## CrPd5Bi [P4/mmm]
r2SCAN results
total magnetic moment per atom: 0.00 μB/atom

## Ce3AmZr4O14 [R-3m]
r2SCAN+U results
total magnetic moment per atom: 0.41 μB/atom

## Y3Sc3IrGe2 [Amm2]
r2SCAN results
total magnetic moment per atom: 0.00 μB/atom

## AlVWO6 [P-31c]
r2SCAN+U results
total magnetic moment per atom: 0.00 μB/atom

## Fe2PdAl2B2 [Cmmm]
r2SCAN results
total magnetic moment per atom: 0.00 μB/atom

## VPt4Zn3 [P4/mmm]
r2SCAN results
total magnetic moment per atom: 0.00 μB/atom

## Na2Mn2O3 [P43212]
r2SCAN+U results
total magnetic moment per atom: 0.00 μB/atom

## Y2Mn12As7 [P-6]
r2SCAN results
total magnetic moment per atom: 0.00 μB/atom